First-principles data

rev-vdW-DF2 gives a sheet of TiSnSSe3 [Pm] (1 layer) a mean density of states in a window of roughly ±0.2 eV centred on EF of 0.211 states/eV per atom.
HISS predicts that the (100) facet of Ni₆RhW [I4/mmm] (7.3 Å film) has a mean density of states in a window of roughly ±0.2 eV centred on EF of 0.302 states/eV per atom, a spin polarization ratio near the Fermi energy of 15.28 % and a maximum atom-resolved spin moment of 1.103 μ_B.
DFT-PBEsol gives the (110) facet of AgY₃Mg₂ [P4/mmm] (10.4 Å film) a mean density of states in a window of roughly ±0.2 eV centred on EF of 1.161 states/eV per atom.
hybrid DFT (HSE06) predicts that the (100) facet of BiPt₂Y₂ [P4/mbm] (11.8 Å film) has a mean density of states in a window of roughly ±0.2 eV centred on EF of 0.352 states/eV per atom.
r²SCAN+SOC gives the (100) surface of CaAu2Si2 [I4/mmm] (12.9 Å film) a mean density of states in a window of roughly ±0.2 eV centred on EF of 0.371 states/eV per atom.
DFT-PBEsol gives a slab cut parallel to the (010) plane of Ga₂CoMg (about 7 Å thick (on the ordered crystal's own axes), with Sn for the outermost Ga) a mean density of states in a window of roughly ±0.2 eV centred on EF of 0.685 states/eV per atom.
DFT-PBEsol gives CaTaIr [P4/nmm] a mean density of states in a window of roughly ±0.2 eV centred on EF of 0.664 states/eV per atom.
r²SCAN+rVV10 gives the (001) surface of TiCo4Ge6 [I-42m] (12.7 Å film) a mean density of states in a window of roughly ±0.2 eV centred on EF of 0.569 states/eV per atom.
DFT (r2SCAN) predicts that the (112̄0) facet of Ni₂PdPt [R3̄m] (6.6 Å film) has a mean density of states in a window of roughly ±0.2 eV centred on EF of 0.981 states/eV per atom, a spin polarization ratio near the Fermi energy of -41.41 % and a maximum atom-resolved spin moment of 1.126 μ_B.
DFT (r2SCAN) predicts that the (010) surface of Zr5NbC6 [C2/m] (4.9 Å film) has a mean density of states in a window of roughly ±0.2 eV centred on EF of 0.431 states/eV per atom.
WC gives a slab cut parallel to the (0001) plane of Au₄Nb (about 12 Å thick ({111} on the underlying cubic axes), with Ni for the outermost Au) a mean density of states in a window of roughly ±0.2 eV centred on EF of 1.706 states/eV per atom, a spin polarization ratio near the Fermi energy of -64.10 % and a maximum atom-resolved spin moment of 0.654 μ_B.
rev-vdW-DF2 gives the (110) facet of CuAgScY [F4̄3m] (9.7 Å film) a mean density of states in a window of roughly ±0.2 eV centred on EF of 0.967 states/eV per atom.
DFT (LDA) predicts that the (110) surface of Sc5SiS4 [I4/m] (5.8 Å film) has a mean density of states in a window of roughly ±0.2 eV centred on EF of 0.482 states/eV per atom.
DFT (r2SCAN) gives the (100) surface of LaIr2GaGe [P4/nmm] (10.5 Å film) a mean density of states in a window of roughly ±0.2 eV centred on EF of 0.559 states/eV per atom.
mBEEF gives ZnIrMnTi [F4̄3m] a mean density of states in a window of roughly ±0.2 eV centred on EF of 0.607 states/eV per atom, a mean Fermi velocity ⟨vF⟩ of 3.168 10⁵ m/s, a spin polarization ratio near the Fermi energy of -15.53 % and a maximum atom-resolved spin moment of 3.908 μ_B.
SG4 gives Cu₂NiLa [P1̄] a mean density of states in a window of roughly ±0.2 eV centred on EF of 0.578 states/eV per atom.